r2SCAN+U predicts that tetragonal In2MoO6 (P42/mnm, no. 136) has a net spin moment of 0.00 μ_B/atom.
HSE06+D3 gives orthorhombic HfGeTe3 (Pnma, no. 62) a net spin moment of 0.00 μ_B/atom.
r2SCAN+U predicts that Sr3Cu2O5 (Immm) has a net spin moment of 0.00 μ_B/atom.
r2SCAN predicts that ThWB4 (Cmmm) has a net spin moment of 0.00 μ_B/atom.
r2SCAN gives orthorhombic Sr2Ge3 (Cmcm, no. 63) a net spin moment of 0.00 μ_B/atom.
r2SCAN+rVV10 gives PdAu3 (I4/mmm) a net spin moment of 0.00 μ_B/atom.
r2SCAN gives orthorhombic Fe5B6 (Cmmm, no. 65) a net spin moment of 0.83 μ_B/atom.
r2SCAN+U predicts that RbNiCrF6 (Imma) (remark: the magnetic order is undecided) has a net spin moment of 0.11 μ_B/atom.